Simulation summary

| Compound | Space group | Case | Method | 1D u_rms (Cu, 0 K, HSE06) [Å] | 1D u_rms (Cu, 298 K, HSE06) [Å] |
|---|---|---|---|---|---|
| LiCuS2 | Pnnm, #58 | element: Cu | harmonic phonons in HSE06 (as a correction to r²SCAN's) | 0.0469 | 0.107 |
| Cu2S | P43212, #96 | element: Cu | harmonic phonons in HSE06 (as a correction to r²SCAN's) | 0.0556 | 0.139 |
| KCuS2 | Cmcm, #63 | element: Cu | harmonic phonons in HSE06 (as a correction to r²SCAN's) | 0.0497 | 0.145 |